At the SevenNet-0 (machine-learned potential) level, SnSiC (#164) shows a lowest optical phonon frequency at Γ (imaginary shown as negative) of 55.66 1/cm.
According to DFT (PBEsol), AuCu4 (#139) has a lowest optical phonon frequency at Γ (imaginary shown as negative) of 107.6 1/cm.
At the GAM level, Hg3ZnSeTe3 (#25) shows a lowest optical phonon frequency at Γ (imaginary shown as negative) of 16.96 1/cm.
At the MACE-MPA-0 (machine-learned potential) level, Ag3As11 (Cm) (+2% biaxial strain in the (001) plane) shows a lowest optical phonon frequency at Γ (imaginary shown as negative) of 41.89 1/cm.
According to DFT (PBEsol), CaAg2In (#225) (under 4.5 GPa pressure) has a lowest optical phonon frequency at Γ (imaginary shown as negative) of 84.56 1/cm.
At the PET-OMat-S (machine-learned potential) level, InAl3BAs5 (#160) shows a lowest optical phonon frequency at Γ (imaginary shown as negative) of 37.05 1/cm.
According to DFT (PBEsol), zinc-blende GaAs (under uniaxial strain of +1.2% in the [111] direction) has a lowest optical phonon frequency at Γ (imaginary shown as negative) of 258.6 1/cm.
According to DFT (PBEsol), Ga4Al3N7 (#160) (constrained to the Sc4Al3N7 lattice) has a lowest optical phonon frequency at Γ (imaginary shown as negative) of 52.82 1/cm.
According to DFT (PBEsol), Rb2LiBi (#63) (under biaxial strain of -2% in the (001) plane) has a lowest optical phonon frequency at Γ (imaginary shown as negative) of 38.26 1/cm.
At the HSE06 hybrid DFT level, Mo2WB6 (#166) shows a lowest optical phonon frequency at Γ (imaginary shown as negative) of 120.3 1/cm.
At the rVV10 level, TaWSe2Te2 (#156) ((0001) in-plane biaxial strain of +1%, no out-of-plane cell relaxation) shows a lowest optical phonon frequency at Γ (imaginary shown as negative) of 17.26 1/cm.
At the EAM (force field) level, gamma′-TiNi3 shows a lowest optical phonon frequency at Γ (imaginary shown as negative) of 172.7 1/cm.
According to DFT (PBEsol), Mn2As (P4/nmm) (+2% uniaxial strain along [100]) has a lowest optical phonon frequency at Γ (imaginary shown as negative) of 59.59 1/cm.
According to r2SCAN meta-GGA, LiZnAsO4 (#82) (constrained to the LiZnPO4 lattice) has a lowest optical phonon frequency at Γ (imaginary shown as negative) of 167.8 1/cm.
According to rev-vdW-DF2, ordered Sn0.5Si0.5Se2 (#82) has a lowest optical phonon frequency at Γ (imaginary shown as negative) of 54.76 1/cm.
At the r2SCAN meta-GGA level, InBiO3 (R-3) (at 2 GPa) shows a lowest optical phonon frequency at Γ (imaginary shown as negative) of 105.4 1/cm, a mean high-frequency relative permittivity of 5.683, a direction-averaged n(0) of 2.384 and a refractive index difference n_e − n_o of -0.053.
At the r2SCAN meta-GGA level, A15 Mo3Sn ((001) in-plane biaxial strain of -3%, no out-of-plane cell relaxation) shows a lowest optical phonon frequency at Γ (imaginary shown as negative) of 113.3 1/cm.
At the HSE06 hybrid DFT level, ordered Sr0.5Ca0.5Ag (#225) shows a lowest optical phonon frequency at Γ (imaginary shown as negative) of 49.94 1/cm.
At the r2SCAN meta-GGA level, MgBe2ZnS4 (#111) (under biaxial strain of -1% in the (001) plane) shows a lowest optical phonon frequency at Γ (imaginary shown as negative) of 121.2 1/cm.
According to PET-MAD-S 1.6+D3(BJ) (machine-learned potential), HfZrSnS6 (Cm) (+2% biaxial strain in the (001) plane, other dimensions held) has a lowest optical phonon frequency at Γ (imaginary shown as negative) of 48.81 1/cm.
According to MACE-MPA-0 (machine-learned potential), InGaSe3 (#194) has a lowest optical phonon frequency at Γ (imaginary shown as negative) of -90.33 1/cm.
According to r2SCAN meta-GGA, GaSnSb (#164) (under uniaxial strain of -1.5% in the [1-100] direction) has a lowest optical phonon frequency at Γ (imaginary shown as negative) of 31.84 1/cm.
According to SevenNet-l3i5 (machine-learned potential), Ti6InSb2 (#189) (remark: doubtful: it relaxed to a cell whose proportions differ from the given one's by over 8%) has a lowest optical phonon frequency at Γ (imaginary shown as negative) of 56.91 1/cm.
According to r2SCAN+D3(BJ), ordered GaTe0.5S0.5 (#186) (under biaxial strain of +0.8% in the (0001) plane) has a lowest optical phonon frequency at Γ (imaginary shown as negative) of 17.99 1/cm.